Simulation summary

r2SCAN+rVV10 run on amorphous Ti₁₄.₁Ta₉.₈Nb₆.₇O₆₉.₄ (remark: a learned potential made the glass) finished: density ρ = 5.345 g cm⁻³, modulus of elasticity = 92.290 GPa, ⟨CN_cation⟩ = 5.475, average nearest-neighbor bond length = 1.942 Å, formation energy = -3.083 eV/atom
r2SCAN+rVV10 run on amorphous Si₁₈.₈B₁₂.₈Zr₃.₉O₆₄.₅ (remark: a learned potential made the glass) finished: density ρ = 2.482 g cm⁻³, modulus of elasticity = 53.354 GPa, ⟨CN_cation⟩ = 3.816, average nearest-neighbor bond length = 1.613 Å, formation energy = -2.886 eV/atom
a learned potential run on melt-quenched amorphous silicon yttrium oxide (Y/(Si+Y) = 0.44) finished: density ρ = 3.635 g cm⁻³, number density = 73.044 atoms/nm³, ⟨CN_cation⟩ = 5.168
r2SCAN+rVV10 run on amorphous Sb59Se31Te10 (remark: a learned potential made the glass) finished: density ρ = 5.725 g cm⁻³, modulus of elasticity = 24.704 GPa, mean coordination = 2.770, average nearest-neighbor bond length = 2.785 Å, formation energy = -0.040 eV/atom
r2SCAN+rVV10 run on amorphous Ge8S56Se36 (remark: a learned potential made the glass) finished: density ρ = 2.99 g cm⁻³
r2SCAN+rVV10 run on amorphous Si₂₇.₉Mg₄.₆Al₂.₈O₆₄.₇ (remark: a learned potential made the glass) finished: density ρ = 2.45 g cm⁻³
r2SCAN run on amorphous TiAlP (atomic ratio Ti:Al:P = 63:28:9) (remark: a learned potential made the glass) finished: density ρ = 4.125 g cm⁻³, mean coordination = 12.057, average nearest-neighbor bond length = 2.844 Å, formation energy = -0.378 eV/atom
r2SCAN+rVV10 run on amorphous La–O–Nb–B–Si–Mg (4.3 at.% La, 57.3 at.% O, 2.3 at.% Nb, 12.8 at.% B, 2.7 at.% Si and 20.6 at.% Mg) (remark: a learned potential made the glass) finished: density ρ = 3.56 g cm⁻³
r2SCAN+rVV10 run on amorphous Si₁₈.₈B₁₇.₄O₆₃.₈ (remark: a learned potential made the glass) finished: density ρ = 2.037 g cm⁻³, modulus of elasticity = 37.415 GPa, ⟨CN_cation⟩ = 3.509, average nearest-neighbor bond length = 1.517 Å, formation energy = -2.760 eV/atom
r2SCAN+rVV10 run on amorphous In₂₈.₆W₇.₁O₆₄.₃ (remark: a learned potential made the glass) finished: density ρ = 6.84 g cm⁻³
r2SCAN run on amorphous FeSn (remark: a learned potential made the glass; the alloy has partly unmixed) finished: density ρ = 7.47 g cm⁻³
r2SCAN+rVV10 run on amorphous Hf₂₂.₂Zr₈.₃Mg₄.₂O₆₅.₃ (remark: a learned potential made the glass) finished: density ρ = 8.00 g cm⁻³
r2SCAN run on amorphous CoTaCu (atomic ratio Co:Ta:Cu = 73:17:10) (remark: a learned potential made the glass) finished: density ρ = 10.963 g cm⁻³, mean coordination = 12.515, average nearest-neighbor bond length = 2.585 Å, formation energy = 0.094 eV/atom
r2SCAN+rVV10 run on amorphous GeTeSe (atomic ratio Ge:Te:Se = 6:20:74) (remark: a learned potential made the glass) finished: density ρ = 4.63 g cm⁻³
r2SCAN+rVV10 run on amorphous GeSbTeSe (atomic ratio Ge:Sb:Te:Se = 7:54:25:14) (remark: a learned potential made the glass) finished: density ρ = 5.83 g cm⁻³
r2SCAN+rVV10 run on amorphous Sn51Ga30Hf19 oxide (remark: a learned potential made the glass) finished: density ρ = 6.798 g cm⁻³, modulus of elasticity = 134.061 GPa, ⟨CN_cation⟩ = 5.604, average nearest-neighbor bond length = 2.033 Å, formation energy = -2.197 eV/atom